Calculated properties

rhombohedral Ta4Mo [No. 166] by EAM (force field) -> isotropic shear modulus μ (Hill approximation) 77.65 GPa, Hill Young's modulus E_H 206.6 GPa, elastic tensor component C11 314.6 GPa, elastic tensor component C12 153.6 GPa, elastic tensor component C13 140.0 GPa, elastic tensor component C33 330.8 GPa